Simulation summary

Q: What does ωB97M-V//ωB97X-D3(BJ) give for the gas-phase dissociative electron attachment e⁻ + Hf(NiPr2)(OMe)3 → Hf(OMe)3 + NiPr2⁻ (remark: not checked against measurements)?
A: The 0 K thermochemical threshold energy is 3.29 eV.

Task: estimate the PBE0-D3(BJ)//ωB97X-D3(BJ) result for the gas-phase dissociative electron attachment e⁻ + SbH(NEtMe)2 → SbH(NEtMe) + NEtMe⁻ (remark: not checked against measurements).
Answer: 0 K thermochemical threshold energy 1.52 eV

Task: estimate the r2SCAN-D4//ωB97X-D3(BJ) result for the gas-phase dissociative ionization e⁻ + YPhCl2 → YPhCl + Cl⁺ + 2 e⁻ (remark: not checked against measurements).
Answer: 0 K thermochemical threshold energy 18.38 eV

Task: estimate the ωB97M-V//ωB97X-D3(BJ) result for the gas-phase dissociative ionization e⁻ + WO2(OtBu)2 → WO2(OtBu) + OtBu⁺ (rearranged) + 2 e⁻ (remark: not checked against measurements).
Answer: 0 K thermochemical threshold energy 10.61 eV

Q: What does B2GP-PLYP-D3(BJ)//ωB97X-D3(BJ) give for the gas-phase dissociative ionization e⁻ + Zr(NMe2)3 → Zr(NMe2)2 + NMe2⁺ (rearranged) + 2 e⁻ (remark: not checked against measurements; a ground state's spin is unsure)?
A: The 0 K thermochemical threshold energy is 9.74 eV.

Q: What does ωB97M-V//ωB97X-D3(BJ) give for the gas-phase dissociative electron attachment e⁻ + TeCl(OSiMe3) → TeCl + OSiMe3⁻ (remark: not checked against measurements)?
A: The 0 K thermochemical threshold energy is -0.10 eV.

Q: What does PBE0-D3(BJ)//ωB97X-D3(BJ) give for the gas-phase dissociative ionization e⁻ + SiBr(NMe2)2 → SiBr(NMe2) + NMe2⁺ (rearranged) + 2 e⁻ (remark: not checked against measurements)?
A: The 0 K thermochemical threshold energy is 7.88 eV.

Q: What does CCSD(T)//ωB97X-D3(BJ) give for the gas-phase ion-pair formation e⁻ + SeH(NHtBu) → SeH⁻ + NHtBu⁺ (rearranged) + e⁻ (remark: not checked against measurements)?
A: The 0 K thermochemical threshold energy is 5.16 eV.